1. Ca2Ir2Si (space group C2/c, No. 15), (001)-oriented surface, terminated by half a layer of Si over Ca: r2SCAN mean in-plane tensile surface stress 1.9 N/m
2. Magnéli phase V5O9, (001)-oriented surface, terminated by O over V2O and O: r2SCAN mean in-plane tensile surface stress 1.3 N/m
3. Ruddlesden-Popper strontium orthotitanate (space group I4/mmm, No. 139), (110)-oriented surface, terminated by half a layer of O over Sr2TiO2: r2SCAN mean in-plane tensile surface stress 0.5 N/m
4. NaCl-type neodymium bismuthide, (111)-oriented surface, terminated by half a layer of Nd over Bi: r2SCAN+rVV10 mean in-plane tensile surface stress -0.2 N/m
5. Ti5Ge4 (space group Pnma, No. 62), (100)-oriented surface, terminated by Ge over 2 Ti and 2 Ti: r2SCAN mean in-plane tensile surface stress 1.1 N/m
6. CaAuIn (space group Pnma, No. 62), (001)-oriented surface, terminated by Ca over Au: r2SCAN mean in-plane tensile surface stress 0.6 N/m
7. barium orthogermanate (space group P2_1/c, No. 14), (010)-oriented surface, terminated by half a layer of Ba2O2 over Ba, 2 O, GeO, GeO, 2 O, Ba and Ba2O2: r2SCAN mean in-plane tensile surface stress 0.7 N/m
8. Gd2Cu(SO4)2(TeO3)2 (space group P-1, No. 2), (011)-oriented surface, terminated by half a layer of O over O, half a layer of S, O, half a layer of O and Gd: r2SCAN mean in-plane tensile surface stress 0.4 N/m
9. AgBiO3 (space group R-3), (0001) surface, ending in Ag over 3 O: r2SCAN mean in-plane tensile surface stress -0.9 N/m
10. RhSn4 (space group P3_121, No. 152), (0001)-oriented surface, terminated by half a layer of Sn over Sn: r2SCAN mean in-plane tensile surface stress 0.2 N/m
11. semi-Heusler copper manganese antimonide, (110)-oriented surface, terminated by MnCuSb over MnCuSb: r2SCAN mean in-plane tensile surface stress 1.2 N/m
12. CaCu2Si2 (space group I4/mmm, No. 139), (103)-oriented surface, terminated by Cu over Si: r2SCAN mean in-plane tensile surface stress -0.9 N/m
13. ScHf3S6 (space group C2/m), (001) surface, ending in half a plane of Hf over 3 S: r2SCAN mean in-plane tensile surface stress -0.6 N/m
14. SmRu2Ge2 (space group I4/mmm, No. 139), (103)-oriented surface, terminated by Ru over Ge: r2SCAN mean in-plane tensile surface stress 0.7 N/m
15. Tl2Hg3S4 (space group C2/c), (001) surface, ending in Tl over S: r2SCAN+rVV10 mean in-plane tensile surface stress 0.2 N/m
16. C9H11Cd2NO13 (space group P-1, No. 2), (001)-oriented surface, terminated by H over 2 H (out of H2O), half a layer of H, O (out of H2O), O, HO and Cd: r2SCAN+rVV10 mean in-plane tensile surface stress -0.1 N/m